DFT results

We ran r²SCAN on the (11-20) surface of Ti2RhN (R-3m) (7.3 Å film) and found that its work function Φ is 3.50 eV.

When the (11-20) surface of V4ZnC2S (P-6m2) (6.0 Å film) is calculated with r²SCAN+D3(BJ)-ATM, the work function Φ is 4.06 eV.

We ran r²SCAN on a V₂WFe(110) slab (Fm-3m, cubic) (4.2-Å-thick slab) (remark: doubtful: a missing or small moment may come from starting with too little spin, or none) and found that its work function Φ is 4.56 eV.

When a ScCo₆Ge₄Si₂(10-11) slab (P6/mmm, hexagonal) (7.4-Å-thick slab) is calculated with vdW-DF3-opt2, the work function Φ is 5.11 eV.

We ran r²SCAN+SOC on a Sc₆Sn₂Si(10-10) slab (P-62m, hexagonal) (13.3-Å-thick slab) and found that its work function Φ is 3.63 eV.

We ran BEEF-vdW on a CaNiGa₄(001) slab (Pmma, orthorhombic) (13.6-Å-thick slab) and found that its work function Φ is 3.41 eV.

We ran mBEEF on a MgZrPd₂(110) slab (Fm-3m, cubic) (9.2-Å-thick slab) and found that its work function Φ is 4.02 eV.

We ran GGA-PBEsol on a Ti₅ZnSb₂(101) slab (I4/mcm, tetragonal) (9.2-Å-thick slab) and found that its work function Φ is 3.84 eV.

We ran v2-sregTM on a V₄Al₅(001) slab (I4/mmm, tetragonal) (7.1-Å-thick slab) and found that its work function Φ is 4.47 eV.

When the (101) surface of Mg2Sn5 (P4/mbm) (7.7 Å film) is calculated with r²SCAN, the work function Φ is 3.94 eV.

We ran r²SCAN on a ScZrAl(100) slab (I4mm, tetragonal) (11.0-Å-thick slab) and found that its work function Φ is 3.52 eV.

When a SrZn₂Al₂(100) slab (I4/mmm, tetragonal) (8.4-Å-thick slab) is calculated with TM, the work function Φ is 3.66 eV.